DFT results

Crystal & Symmetry & Functional & Remark & Result \\
\hline
Ca2Pd2Cu & Immm & DFT-r2SCAN & - & cell volume per atom 20.5 A^3/atom \\
Co2Al2Si & P-3m1 & DFT-r2SCAN & - & cell volume per atom 12.7 A^3/atom \\
CaYPd & C2/m & DFT-r2SCAN & - & formation energy from the elements -0.53 eV atom⁻¹ \\
NiAu4Sn10 & R-3m & DFT-r2SCAN & elastically unstable & elastic constant C11 94.1 GPa; elastic constant C12 70.0 GPa; elastic constant C13 66.9 GPa; elastic constant C33 96.3 GPa; elastic constant C44 6.7 GPa; elastic constant C14 11.2 GPa \\
ScHf5N3 & C2/m & DFT-HSE06 & - & calculated band gap 0.00 eV \\
Ti10Sn6Si & P-31m & DFT-r2SCAN & - & mean Ti Bader volume 12.5 Å^3; mean Sn Bader volume 27.6 Å^3; mean Si Bader volume 23.2 Å^3 \\
Pd2AgSn & Fm-3m & DFT-r2SCAN & - & bare plasma frequency ω_pl 7.63 eV; v_F,rms 10.2 ×10⁵ m/s; resistivity–mean free path product (ρλ) 8.59 ×10⁻¹⁶ Ω m² \\
BaCa2LaPd & P4/mmm & DFT-r2SCAN & - & elastic constant C11 45.8 GPa; elastic constant C12 11.7 GPa; elastic constant C13 17.2 GPa; elastic constant C33 64.8 GPa; elastic constant C44 15.3 GPa; elastic constant C66 8.7 GPa \\